CuAg (space group Pmmn) / PET-OMAD-S (machine-learned potential) / shear modulus (Hill average) 36.02 GPa / Young's modulus (Hill average) 99.06 GPa / Poisson's ratio (Hill average) 0.375 / longitudinal speed of sound in a polycrystal 4.236 km/s / transverse speed of sound in a polycrystal 1.893 km/s / elastic Debye temperature 262.8 K
tetragonal Al4Ru5Nb (space group P4/mmm) / PET-MAD-S 1.6 (machine-learned potential) / shear modulus (Hill average) 108.6 GPa / Young's modulus (Hill average) 276.5 GPa / elastic constant C11 345.9 GPa / elastic constant C12 130.5 GPa / elastic constant C13 127.7 GPa / elastic constant C33 362.0 GPa
half-Heusler BiCoHf / PET-OMAD-S (machine-learned potential) / shear modulus (Hill average) 66.78 GPa / Young's modulus (Hill average) 171.3 GPa / elastic constant C11 254.7 GPa / elastic constant C12 69.67 GPa / elastic constant C44 53.56 GPa / Poisson's ratio (Hill average) 0.283
NaLi2VS2Se2 (space group Cmm2) / PBEsol / shear modulus (Hill average) 3.81 GPa / Young's modulus (Hill average) 10.20 GPa / highest zone-centre vibration of the computed cell 510.2 cm⁻¹ / energy of mixing from Li3VS2Se2 and Na3VS2Se2 in the Cmm2 structure -4.354 meV/atom / Poisson's ratio (Hill average) 0.337 / longitudinal speed of sound in a polycrystal 2.731 km/s
BeCdGe2P4 (space group I-4) / PET-OMAD-S (machine-learned potential) / shear modulus (Hill average) 43.02 GPa / Young's modulus (Hill average) 109.3 GPa / elastic constant C11 118.7 GPa / elastic constant C12 60.12 GPa / elastic constant C13 59.26 GPa / elastic constant C33 120.5 GPa
rhombohedral MoY6O12 (space group R-3) / PBEsol / shear modulus (Hill average) 69.13 GPa / Young's modulus (Hill average) 180.3 GPa / elastic constant C11 241.2 GPa / elastic constant C12 123.3 GPa / elastic constant C13 97.04 GPa
TiPt2Cu (space group I4/mmm) / EAM (force field) / shear modulus (Hill average) 58.81 GPa / Young's modulus (Hill average) 161.2 GPa / elastic constant C11 244.9 GPa / elastic constant C12 184.5 GPa / elastic constant C13 186.4 GPa / elastic constant C33 264.7 GPa
cubic OsYNaH6 (space group F-43m) / PBEsol / shear modulus (Hill average) 47.40 GPa / Young's modulus (Hill average) 117.0 GPa / elastic constant C11 137.4 GPa / elastic constant C12 41.30 GPa / elastic constant C44 46.97 GPa
Ba2SrB2O6 (space group R-3m) / PET-OMAD-S (machine-learned potential) / shear modulus (Hill average) 34.36 GPa / Young's modulus (Hill average) 90.21 GPa / elastic constant C11 165.6 GPa / elastic constant C12 86.15 GPa / elastic constant C13 40.86 GPa / elastic constant C33 99.38 GPa
tetragonal InMn2CuS4 (space group I-42m) / MACE-MPA-0+D3(BJ) (machine-learned potential) / shear modulus (Hill average) 14.10 GPa / Young's modulus (Hill average) 39.41 GPa / Poisson's ratio (Hill average) 0.397 / longitudinal speed of sound in a polycrystal 4.477 km/s / transverse speed of sound in a polycrystal 1.849 km/s / elastic Debye temperature 225.9 K
tetragonal AlGaIn2Sb4 (space group I-4) / PBEsol / shear modulus (Hill average) 25.11 GPa / Young's modulus (Hill average) 64.06 GPa / elastic constant C11 70.68 GPa / elastic constant C12 36.11 GPa / elastic constant C13 36.10 GPa
CsBaN3O6 (space group R3) / PBEsol / shear modulus (Hill average) 5.43 GPa / Young's modulus (Hill average) 14.64 GPa / elastic constant C11 22.17 GPa / elastic constant C12 11.29 GPa / elastic constant C13 14.09 GPa